Computed values

- Fe2Ru3Co4Ni (Pm): PBEsol+SOC (remark: doubtful: the cell and its end members may not have kept one structure) mixing energy relative to Fe$_5$Co$_4$Ni and Ru$_5$Co$_4$Ni in the P4/m structure 65.29 meV/atom